Calculated properties

a (100)-oriented TiV₂Mn surface in No. 71 (4.4 Å thick film) was studied in r2SCAN meta-GGA (remark: doubtful), where its calculated band-gap energy equals 0.00 eV.
Within r2SCAN meta-GGA, the Sc(Hf) defect in HfTaV₂Ge₂ in No. 99 (1 in every 4 substituted) is found to have a substitution energy E_sub of -0.10 eV.
Within PBEsol+DMFT, ScNiGa₂ in No. 63 is found to have a largest long-lived d-shell local moment in the paramagnetic state of 0.020 μ_B, a largest instantaneous d-shell magnetic moment of 0.998 μ_B and a quasi-particle mass in units of the bare band mass of 1.067.
a (10-10)-oriented Ta₂AlC MAX phase surface in No. 194 (13.3 Å thick film) was studied in BEEF-vdW, where its D(E) averaged from about 0.2 eV below to about 0.2 eV above EF equals 0.474 states/eV per atom.